{"formula": "single W adatom on Ta(110) with Mg in a quarter of its top layer", "xc": "r2SCAN+rVV10", "remark": "the added element's arrangement is assumed", "nearest-neighbour distance to Ta at the saddle point for the most facile hop [Å]": 2.35, "vertical distance above the clean surface's outermost atom at the saddle of the minimum-barrier hop [Å]": 1.27, "net Bader charge at the saddle point of the lowest-energy hopping path [e]": -0.85, "magnitude of the adatom's Hirshfeld magnetic moment (spin only) at the easiest hop's transition state [Bohr magnetons]": 1.43}